DFT results

With transition-state theory on RPBE with r²SCAN+rVV10's prefactor, we obtain for a single Rh adatom on bare TiN(100) (remark: the same calculation in r2SCAN+rVV10 missed its lab check on barriers; the program warned about an electronic state) a rate per path of hopping in the easiest direction (25 °C) of 18000 s⁻¹, a rate per path of hopping in the easiest direction (100 °C) of 590000 s⁻¹, a rate per path of hopping in the easiest direction (250 °C) of 3.2e+07 s⁻¹ and a rate per path of hopping in the easiest direction (400 °C) of 2.9e+08 s⁻¹.
Calculations on a surface O atom (bonded to 3 Al, and to Si of the adsorbate; 0.1 Å above the adsorbate-free surface's top heavy atom) beside the adsorbed product of the step SiMe3Cl → SiMe3* + Cl* on clean α-Al2O3(0001) surface (surface coverage 0.73 nm⁻²) with r²SCAN+rVV10 (remark: the product may have lower forms) yield a shortest bond length O-Al of 1.84 Å, a longest bond length O-Al of 2.25 Å and a bond length O-Si (to the adsorbate) of 1.72 Å.
Calculations on a vacancy of Sn in rutile SnO2 (P42/mnm) (charge -3, spin 1/2, about C1 symmetry, nucleus: O with 3 Sn at 2.07 to 2.08 Å, 2.61 Å from the atom with the most spin) with DFT-HSE06 yield a net p spin on the atom (in its PAW sphere) of 0.059 electrons.
With harmonic transition-state theory on RPBE//rev-vdW-DF2, we obtain for MoCl5* → MoCl4* + Cl* on Mo(110) precovered with 3.6 C2H5/nm² (slab cell with a surface area of 1.12 nm²) (remark: only an estimate, as no saddle converged; may be too fast, as any rise to the separated fragments isn't counted; further bonds break past the saddle) a log10 of the reaction probability per collision from the gas (300 °C, if the layer doesn't block it) of 0.0.
With DFT-PBEsol, we obtain for N atoms dispersed at random in the lattice interstices of copper dialuminide (I4/mcm) (6.2 for every 100 atomic sites of the perfect crystal) a density of states at the Fermi level of 0.29 states/(eV atom).
Calculations on the gas-phase protolysis Ru(C2H5)Cp(CO)2 + CH3CH(CH3)OH → Ru(CH3CH(CH3)O)Cp(CO)2 + C2H6 with PBE0-D3(BJ)//ωB97X-D3(BJ) (remark: the same calculation in ωB97M-V missed its lab check on transition metals' reaction enthalpies) yield a reaction enthalpy at 298 K of 16.7 kJ/mol.
With rev-vdW-DF2 on r²SCAN+rVV10 geometries, we obtain for the reaction Si-O + HF → Si-F + H-O of one molecule with one Si-O bond in compacted SiO2 glass (one bond selected for low E_product, r = 1.64 Å, θ(Si–O–Si) = 123°, nearest neighbors of attacked Si: 4 O, of leaving O: 2 Si) (remark: the same calculation in r2SCAN+rVV10 missed its lab check on reaction energies; the glass is a bond-switching model) a reaction energy (from the free gas and the empty glass, negative if favourable) of -0.86 eV.
Calculations on the reaction Zr(NMe2)4 → ZrC8H24N4* (in which the surface's N-Si bond parts; Zr(NMe2)4 = tetrakis(dimethylamido)zirconium) on amorphous Si3N4 film surface with NH2 and NH site densities of 4.3 and 4.3 nm⁻², respectively (in-plane cell area 1.16 nm²) with rev-vdW-DF2//r²SCAN+rVV10 (remark: r2SCAN+rVV10 missed its lab check on barriers; its edge-sharing tetrahedra may be unusually reactive; one patch of a glass that a learned potential made; the slab has a lower form) yield an activation barrier (from the adsorbed state) of 1.27 eV and a transition-state energy (relative to the separated reactants) of 0.29 eV.
With optB86b-vdW, we obtain for an antiparallel bilayer of MoSi2N4 in AbBcBbA BaAcAaB stacking (stacking written from the bottom layer up, anion sites capitalized) (remark: not checked against measurements) an interlayer shear mode of rigid layers of 24.1 cm-1 and an interlayer breathing mode of rigid layers of 34.5 cm-1.
Calculations on antiferroelectric orthorhombic (Pbca) Hf0.5Zr0.5O2 doped with nitrogen at 3.12% of the anion sites and compensated by vacancies at 1.56% of the oxygen sites (zero stress, one Hf16Zr16O61N2 special quasirandom structure (SQS)) with r²SCAN+rVV10 (remark: not checked against measurements) yield an energy relative to the polar Pca21 phase of -12.8 meV per formula unit.
Calculations on the gas-phase ion-pair formation e⁻ + InH2(OSiMe3) → InH(OSiMe3)⁺ + H⁻ + e⁻ with ωB97M-V//ωB97X-D3(BJ) (remark: not checked against measurements) yield a thermochemical threshold energy at 0 K of 8.92 eV.
With rev-vdW-DF2, we obtain for CH3CH2CH(ads) → CH3CH2C(ads) + H(ads) on Si-terminated IrSi(011) (axes b < a < c) a C-H distance in the transition state (breaking bond) of 1.62 Å, a magnitude of the transition state's imaginary frequency (rigid slab) of 761 cm-1, a net Bader charge on the adsorbate in the transition state of -0.80 e and a zero-point correction to the forward barrier of -0.14 eV.
With PBEsol ΔSCF on r²SCAN+rVV10 geometries, we obtain for an O atom (bonded to C, and to 2 Al of the surface) of intact adsorbed HCHO on bare NiAl (110) substrate (surface coverage 1.08 nm⁻²) (remark: its lab check passed, but had no case like this) a core-level O 1s binding energy (from the Fermi level, calibrated to one measured line) of 531.38 eV.
With DD-PBE0 on HSE06 geometries, we obtain for N_O–Si_Hf in monoclinic hafnium(IV) oxide (P21/c) (q = 0, S = 1/2, 4-fold coordinated O site with a mean Hf–O distance of 2.20 Å, approximate C1 symmetry) (remark: this charge is never the stable one) a net spin on all the Hf atoms of 0.01 electrons, a net spin on all the N atoms of 0.77 electrons, a net spin on all the O atoms of 0.22 electrons and a net spin on all the Si atoms of 0.00 electrons.
Calculations on AlCpI adsorbed on Al/Ir-terminated IrAl(110) with RPBE//rev-vdW-DF2 (remark: the same calculation in rev-vdW-DF2 missed its lab check) yield a formation energy (against Al(s), CH4(g), HI(g) and H2(g)) of 3.74 eV.
Calculations on chlorine atom bound to the bare aluminum(111) surface (coverage of 0.91 nm⁻²) with r²SCAN+rVV10 yield a deformation energy of the surface of 0.15 eV, an interaction energy of the deformed adsorbate and surface of -3.77 eV, a nonlocal dispersion term of the adsorption energy of -0.09 eV, a zero-point energy change on adsorption of 0.02 eV and a highest harmonic wavenumber of the adsorbate of 417 cm-1.
With DFT-HSE06, we obtain for a Zn_La center in A-lanthanum sesquioxide (overall spin moment 3 μB when the defect charge is +2, 2 μB when it is +1) (remark: the same atoms are lower as another defect; the spin is unsure; the host also self-traps holes; such energies were too low in their lab check) a vertical photoionization energy (hole release from charge +2) of 1.64 eV.
Calculations on the gas-phase reaction SiMeCl3 → SiCl3 + Me with a collision-limit estimate on ωB97M-V//PBE0-D3(BJ) (remark: not checked against measurements) yield a log10 of an upper bound on the high-pressure rate constant in s⁻¹ (200 °C) of -25.6, a log10 of an upper bound on the high-pressure rate constant in s⁻¹ (300 °C) of -17.9 and a log10 of an upper bound on the high-pressure rate constant in s⁻¹ (400 °C) of -12.5.
Calculations on interstitial O at the coincidence interface of Pnma NiSi(010) with Ta-terminated WC-type TaN(0001) (area per solute 1.42 nm², supercell with 5:19 surface cells, rotation angle 7.4°, in-plane strains in TaN of 3.5% and -3%) with DFT-PBEsol (remark: the same calculation in r2SCAN missed its lab check; an idealized interface, with no sites tried inside the TaN; the conductor would break within itself first) yield a Rice-Wang change in the work of separation per solute atom (negative if embrittling) (solute on the NiSi fracture surface) of -0.78 eV.
Calculations on an O atom (bonded to 3 In and 1 Zn; 3.06 Å from the defect) at interstitial H (charge -1; as H on metal; nearest metals Zn at 1.6 Å, Zn at 1.7 Å, In at 2.6 Å, In at 2.7 Å and In at 3.5 Å) in amorphous In-Ga-Zn oxide (In:Ga:Zn = 3:1:1) with HSE06 on r²SCAN geometries (remark: such values missed their lab check; a learned potential made the glass; usually not the lowest form at this charge; includes a lasting rearrangement of the glass) yield a quadrupole coupling C_Q of ¹⁷O of -0.57 MHz.
Calculations on polar orthorhombic (Pca21) Hf0.5Zr0.5O2 with Ge on 6.25% of the cation sites (clamped to the polar phase's (001) plane at -2% biaxial strain, in its own lowest orientation, one quasi-random Hf15Zr15Ge2O64 cell) with HSE06 on r²SCAN+rVV10 geometries (remark: not checked against measurements) yield an energy relative to the polar Pca21 film of -16.1 meV per formula unit.
Calculations on a free-standing 1.01 nm diameter [100] nanowire of Pt (Fm-3m) (21 atoms per repeat) with r²SCAN on rescaled PBEsol geometries (remark: not checked against measurements) yield an excess energy over the bulk crystal (0 K) of 0.811 eV/atom and an excess energy per nominal surface area (0 K) of 2.16 J/m².
Calculations on CCCC* → 2 C2* on Al/Co-terminated CoAl(110) with rev-vdW-DF2 yield a C-C distance in the transition state (breaking bond) of 1.91 Å, a magnitude of the transition state's imaginary frequency (rigid slab) of 452 cm-1, a net Bader charge on the adsorbate in the transition state of -3.13 e and a zero-point correction to the forward barrier of -0.06 eV.
Calculations on the reaction H2O + [PH(O)2F]⁻ = HF + [PH(O)2(OH)]⁻ (aqueous, as written) (1 mol dm⁻³ in pure water, undissociated forms, no explicit solvent) with r²SCAN-D4/SMD//B3LYP-D4 (remark: checked against only a few measurements; the continuum hydrates HF too weakly) yield a Gibbs energy of reaction at 25 °C of 32.3 kJ/mol.
Calculations on a free-standing (001) nanofilm (thickness 0.61 nm) of titanium monoaluminide (P4/mmm) (slab of 3 atomic layers with two Al-terminated surfaces, Miller indices based on the 4-atom cell) with DFT-r2SCAN yield a relaxed interlayer spacing (layers 1 and 2 from the top) of 1.891 Å and a relaxed interlayer spacing (layers 2 and 3 from the top) of 1.891 Å.
With r²SCAN+rVV10, we obtain for the etch step (*Ge)2(*SiH)GeH + Br(g) → (*Ge)2(*SiH)Ge• + HBr(g) (Br• taking H) on Si0.5Ge0.5(100)-2×1 with one H saturating the dangling bond of each dimer atom (A_cell = 1.22 nm²) (remark: its k-points omit Γ, so the gap may be too wide; one random arrangement of the alloy) a highest occupied level of the slab (before the step, relative to vacuum) of -5.06 eV, a lowest unoccupied level of the slab (before the step, relative to vacuum) of -3.38 eV, a highest occupied level of the slab (after the step, with any gaseous product gone, relative to vacuum) of -4.98 eV and a lowest unoccupied level of the slab (after the step, with any gaseous product gone, relative to vacuum) of -4.09 eV.
Calculations on the O_N–V_Al complex at the 180° domain wall parallel to (10-10) in wz-AlN ((10-10) IDB*, defect charge q = -2, sites (0.333, 0.667, 0) and (0.333, 0.667, -0.5) referred to the non-polar parent structure, wall area per defect 93 Å²) with HSE06 on r²SCAN+rVV10 geometries (remark: not checked against measurements; the defect partly reverses its neighbours; uncorrected for its images' field, which can attract the wall) yield a binding energy to the wall (positive if they attract) of 0.139 eV and a size of its energy difference between the two domains of 0.848 eV.
With DFT-PBEsol, we obtain for wurtzite Al0.75Sc0.25N with Y on 8.33% of the cation sites (stress-free, one quasi-random Al32Sc12Y4N48 cell, single domain) (remark: not checked against measurements) an elastic constant C11 of 278 GPa, an elastic constant C12 of 146 GPa, an elastic constant C13 of 127 GPa, an elastic constant C33 of 201 GPa and an elastic constant C44 of 90 GPa.
Calculations on the reaction NH* + O* → OH* + N* on Mo/N-terminated β-Mo2N(001) with RPBE//rev-vdW-DF2 (remark: the barrier may be too low, as DFT didn't follow the whole path; a much lower path may exist) yield an activation barrier from the separately adsorbed reactants of 1.28 eV.
With LAK on r²SCAN geometries, we obtain for an O atom (bonded to 1 In, 2 Ga and 1 Zn; to 1 In and 2 Ga without the defect; 4.00 Å from the defect) at an O vacancy holding one H (charge -1; as H on metal; the missing O was bonded to 2 Ga and 1 Zn; nearest metals Ga at 1.6 Å, Zn at 2.0 Å, In at 3.0 Å, Zn at 3.2 Å and Zn at 3.4 Å) in amorphous indium gallium zinc oxide with an atomic ratio of In:Ga:Zn = 1:1:2 (remark: such values missed their lab check; a learned potential made the glass; it may ionize in a larger cell; metals trap two of the electrons, and in HSE06 such forms are almost never as stable as charge +1; includes a lasting rearrangement of the glass; the sign means little, as η is near 1) a quadrupole coupling C_Q of ¹⁷O of -3.77 MHz.
With harmonic transition-state theory on r²SCAN+rVV10//rev-vdW-DF2, we obtain for the dissociation of adsorbed CH3CHCH2 into adsorbed CH2CHCH2 and H on Ir(211) (remark: the same calculation in rev-vdW-DF2 missed its lab check on barriers) a log10 of the forward rate constant in s⁻¹ (200 °C) of 12.8, a log10 of the forward rate constant in s⁻¹ (300 °C) of 12.8, a log10 of the forward rate constant in s⁻¹ (400 °C) of 12.8, a log10 of the backward rate constant in s⁻¹ (300 °C, per site at unit coverages) of 3.7 and a log10 of the reaction probability per collision from the gas (300 °C) of 0.0.
Calculations on the gas-phase dissociative electron attachment e⁻ + TiCpBr3 → TiCpBr2 + Br⁻ with ωB97M-V//ωB97X-D3(BJ) (remark: not checked against measurements) yield a thermochemical threshold energy at 0 K of -0.60 eV.